{"formula": "Al(CH3)Cl2···Al(CH3)2Cl product complex formed by gas-phase ligand exchange between AlCl3 and Al(CH3)3", "case": "in the singlet electronic state", "xc": "PBE0-D3(BJ)//ωB97X-D3(BJ)", "remark": "not checked against measurements", "enthalpy change from the free reactants at 298 K [kJ mol⁻¹]": -170.4}
{"formula": "PO* ⟶ O* + P* dissociation on the Si-terminated (111) facet of TiSi2 (C54 phase)", "xc": "harmonic transition-state theory on optB88-vdW//rev-vdW-DF2", "remark": "the same calculation in rev-vdW-DF2 missed its lab check on barriers", "log10(k1/s⁻¹), forward step, T = 200 °C": 11.2, "log10(k1/s⁻¹), forward step, T = 300 °C": 11.5, "log10(k1/s⁻¹), forward step, T = 400 °C": 11.7, "log₁₀(k_−1/s⁻¹), reverse step, per site with θ = 1 for each reacting adsorbate, T = 300 °C": 3.1}
{"formula": "surface reaction CH(ads) + O(ads) → OH(ads) + C(ads) on Rh(211)", "xc": "harmonic transition-state theory on RPBE//rev-vdW-DF2", "log10 of the forward rate constant in site⁻¹ s⁻¹ at 200 °C and unit coverages": 2.0, "log10 of the forward rate constant in site⁻¹ s⁻¹ at 300 °C and unit coverages": 3.8, "log10 of the forward rate constant in site⁻¹ s⁻¹ at 400 °C and unit coverages": 5.2, "log₁₀(k_−1/s⁻¹), reverse step, per site with θ = 1 for each reacting adsorbate, T = 300 °C": 1.6}
{"formula": "SiH3(NMe2) adsorbed on bare rutile TiO2(110)", "case": "molecular adsorption, coverage 0.87 nm⁻²", "xc": "r2SCAN+rVV10", "remark": "at best metastable, as a reacted form is lower in r2SCAN+rVV10", "slab deformation energy [eV]": 0.39, "deformation energy of the adsorbate [eV]": 0.27, "interaction energy of the strained adsorbate and surface in the distortion/interaction analysis [eV]": -1.87, "non-local dispersion part of the adsorption energy [eV]": -0.49}
{"formula": "rutile-type TiO2 incorporating 1 Be on the Ti sublattice and 1 Be in the interstices per 8 formula units", "case": "minimum-energy configuration among those examined, no residual stress, sp. gr. P1, rutile parent-cell axes (a ≤ b)", "xc": "DFT-PBEsol", "remark": "not checked against measurements; the rutile cell is partly reconstructed; the cell is polar, so this may be a frozen ferroelectric's response; undoped rutile TiO2 comes out much too soft; includes local shifts around the defects", "polarization estimated from nominal ionic charges [μC/cm2]": 32.9}
{"formula": "reaction HI* → H* + I* on Si-terminated HfSi(210) (axes b < c < a)", "xc": "optB88-vdW//rev-vdW-DF2", "remark": "the same calculation in rev-vdW-DF2 missed its lab check; the saddle is mainly another motion than the bond's breaking", "Ea from the adsorbed reactant [eV]": 0.12, "ETS − E(gas-phase reactant) [eV]": -0.65}
{"formula": "aqueous ligand exchange reaction [SiO2(OH)2]²⁻ + C3H6O3 → [SiO(C3H4O3)(OH)2]²⁻ + H2O", "case": "ligand, in any protonation state: L-lactate", "xc": "ωB97M-V/C-PCM//B3LYP-D4 with no outer waters", "remark": "not checked against measurements, and ωB97M-V/SMD's mean absolute error on binding constants is 8.1 log units", "log10(Keq) at T = 25 °C": 17.9}
{"formula": "Cu(111) (clean surface)", "case": "reaction [C2H5S]* + Hf(NMe2)4 → NMe2* + [C2H5S]Hf(NMe2)3 (Hf(NMe2)4 = tetrakis(dimethylamido)hafnium) at a full inhibitor layer of ethanethiol (bound by EtSH → C2H5S* + ½ H2; 6.1 per nm²), less one molecule per cell,, 1.48 nm² surface unit cell", "xc": "optB88-vdW//r2SCAN+rVV10", "remark": "not checked against measurements; from a constrained structure, not a true saddle", "saddle-point energy relative to the isolated reactants [eV]": 1.10, "surface reaction barrier starting from the adsorbed state [eV]": 2.06}
{"formula": "Mo(110) (clean surface)", "case": "MoCl5 adsorbed on a full inhibitor layer of trimethoxy(propyl)silane (bound by Si(nPr)(OMe)3 → SiC5H13O2* + CH2O* + ½ H2; 2.0 per nm²), 1.54 nm² surface unit cell", "xc": "rev-vdW-DF2//r2SCAN+rVV10", "remark": "not checked against measurements; the adsorbed precursor is ionized, so this holds only at about one per cell", "adsorption energy for molecular (undissociated) adsorption, negative if favorable [eV]": -1.77}
{"formula": "TiI4 adsorbed on clean cubic TaN(100) (distorted)", "case": "molecular adsorption, coverage 0.65 nm⁻²", "xc": "r2SCAN+rVV10", "remark": "distant slab atoms move, so it may depend on the cell's size; the thin slab distorts; the surface is metastable, as it has a lower form", "slab deformation energy [eV]": 1.50, "deformation energy of the adsorbate [eV]": 3.08, "interaction energy of the strained adsorbate and surface in the distortion/interaction analysis [eV]": -10.01, "non-local dispersion part of the adsorption energy [eV]": -1.06, "ZPE change on adsorption [eV]": 0.02, "highest normal-mode wavenumber of the adsorbate in the harmonic approximation [cm⁻¹]": 239}
{"formula": "PZr3", "sg": "P4_2/n", "xc": "rev-vdW-DF2", "remark": "not checked against measurements", "ΔGf at T = 200 °C (harmonic, reference states: solid Zr, black P) [eV/atom]": -0.880, "ΔGf at T = 300 °C (harmonic, reference states: solid Zr, black P) [eV/atom]": -0.875, "ΔGf at T = 400 °C (harmonic, reference states: solid Zr, black P) [eV/atom]": -0.869}
{"formula": "gas-phase ion-pair formation e⁻ + CoCl2(NHMe2) → CoCl(NHMe2)⁺ + Cl⁻ + e⁻", "xc": "r2SCAN-D4//ωB97X-D3(BJ)", "remark": "not checked against measurements", "reaction threshold energy from thermochemistry at 0 K [eV]": 7.37}
{"formula": "gas-phase reaction BiMe2(SiMe3) → BiMe2 + SiMe3", "xc": "PBE0-D3(BJ)", "remark": "not checked against measurements", "bond dissociation energy at 298 K (as an enthalpy) [kJ mol⁻¹]": 222.6, "ΔrS(298 K, 1 bar) [J/(mol K)]": 169}
{"formula": "amorphous-phase InGaZnO4", "case": "H atom (neighbours Ga at 1.60 Å (which has 3 O), Zn at 2.01 Å (4 O); nearest O at 2.53 and 2.63 Å) at interstitial H (charge -1; as H on metal; nearest metals Ga at 1.6 Å, Zn at 2.0 Å, Ga at 2.8 Å, In at 3.0 Å and Ga at 3.3 Å)", "xc": "LAK on r2SCAN geometries", "remark": "such values missed their lab check, which had only other elements; a learned potential made the glass; usually not the lowest form at this charge; includes a lasting rearrangement of the glass", "²H quadrupolar coupling constant (C_Q) [MHz]": 0.072, "EFG asymmetry parameter η": 0.14}
{"formula": "amorphous In-Ga-Zn oxide (In:Ga:Zn = 2:2:1)", "case": "O atom (bonded to 1 In, 1 Ga and 2 Zn; 2.63 Å from the defect) at interstitial H (charge -1; as H on metal; nearest metals In at 1.9 Å, In at 2.0 Å, In at 2.2 Å, Zn at 2.9 Å and Ga at 3.2 Å)", "xc": "HSE06 on r2SCAN geometries", "remark": "such values missed their lab check; a learned potential made the glass; usually not the lowest form at this charge", "¹⁷O QCC (C_Q) [MHz]": -3.05}
{"formula": "amorphous SiO2 with 4.1×10¹⁴ OH/cm²", "case": "reaction OH* + Hhfac → hfac* + H2O (Hhfac = hexafluoroacetylacetone (enol)), 1.45 nm² supercell, gas pressure 10 Pa", "xc": "transition-state theory on HSE06-D3(BJ)//r2SCAN+rVV10", "remark": "not checked against measurements; one patch of a glass that a learned potential made; the slab has a lower form", "kB T² d ln k_des/dT for the gaseous product at 250 °C [eV]": 0.20, "log10 of the rate coefficient for desorption of the gaseous product in s⁻¹ at 250 °C": 12.9}
{"formula": "lone V atom on a substrate-free pristine 1H-MoS2 single layer", "xc": "rev-vdW-DF2 on r2SCAN+rVV10 geometries", "remark": "not checked against measurements; assumes that the spin changes freely", "barrier to cross the sheet from its landing position [eV]": 2.14}
{"formula": "additional F atom in a-Ru50Ta50", "case": "zero-point energy omitted, average of the model structures", "xc": "RPBE on rescaled r2SCAN geometries", "remark": "not checked against measurements; a saddle's energy may be too low, if the glass itself settled; for H in metallic glasses such barriers are mostly above the measured ones; a learned potential made the glass", "Ea for permeation from F2(g) per atom [eV]": 0.08, "activation energy for diffusion Qd [eV]": 1.61}
{"formula": "bare Si(100), with buckled dimers (p(2×2))", "case": "O atom (bonded to C, and to Si of the surface; O-C 1.20 Å, O-surface Si 1.95 Å) of intact adsorbed W(CO)6, coverage 0.85 per nm²", "xc": "r2SCAN on r2SCAN+rVV10 geometries", "remark": "at best metastable, as a reacted form is lower", "ground-state Bader charge of O [e]": -1.34}
{"formula": "interstitial O in a stack of amorphous HfO2 and amorphous SiO2 between TiN(001) electrodes with 1.7 more O per nm²", "case": "2.0 Å from the electrode's outer plane at interface 2 (with the amorphous SiO2), 8.6×10¹³ per cm²", "xc": "LAK", "remark": "one site in one model", "electrons donated by the defect to the electrode (Bader)": -0.88, "Q_Bader(O) [e]": -1.21}
{"formula": "bare MgO(100)", "case": "N atom (bonded to 2 C and Zr, and to Mg of the surface; one of 3 alike) of intact adsorbed ZrCp(NMe2)3, coverage 0.71 per nm²", "xc": "r2SCAN ΔSCF on r2SCAN+rVV10 geometries", "remark": "its lab check passed, but had no case like this; a bond of the surface opens", "BE(N 1s) relative to E_vac of the surface prior to adsorption (single-line experimental calibration) [eV]": 402.33}
{"formula": "free-standing monolayer 2H-WSe2", "xc": "G0W0 from r2SCAN", "calculated band gap, Eg [eV]": 2.35}
{"formula": "clean a-Al2O3 surface", "case": "etch step HBr(g) → Br (on 1 Al) + H (on 1 O) (HBr splitting its H-Br bond, starting over Al and O), 1.11 nm² supercell", "xc": "HSE06-D3(BJ)//r2SCAN+rVV10", "remark": "one patch of a glass that a learned potential made", "calculated pre-reaction bandgap of the thin slab with surface states [eV]": 5.36, "E_HOMO − E_vac of the slab before reaction [eV]": -8.05, "LUMO level of the slab before the etch step (E_vac = 0) [eV]": -2.69, "calculated gap between the highest occupied and lowest unoccupied levels of the thin slab with adsorbed products, including surface states [eV]": 4.84}
{"formula": "electron-induced dipolar dissociation of gaseous IrCl3Br into Br⁻ and IrCl3⁺", "xc": "B2GP-PLYP-D3(BJ)//ωB97X-D3(BJ)", "remark": "not checked against measurements; a ground state's spin is unsure", "reaction threshold energy from thermochemistry at 0 K [eV]": 7.86}